Calculated properties

optB88-vdW//r2SCAN+rVV10 gives the reaction Cl* + SiMe3(NMe2) → NMe2* + SiMe3Cl (SiMe3(NMe2) = (dimethylamino)trimethylsilane) on 2×1-reconstructed Si(100) with both atoms of each dimer terminated by one Cl apiece (1.18 nm² cell) (remark: r2SCAN+rVV10 missed its lab check on barriers; a higher saddle may lie on the way) an activation barrier relative to the adsorbed state of 1.87 eV and a saddle-point energy relative to the isolated reactants of 1.24 eV. rev-vdW-DF2//r2SCAN+rVV10 predicts that the reaction SiHCl3 → SiCl3* + H* on dried amorphous SiO2, with strained, exposed Si and 1.4 free OH per nm² (1.45 nm² cell) (remark: r2SCAN+rVV10 missed its lab check on barriers; one patch of a glass that a learned potential made; the slab has a lower form) has an activation barrier relative to the adsorbed state of 0.68 eV and a saddle-point energy relative to the isolated reactants of 0.17 eV.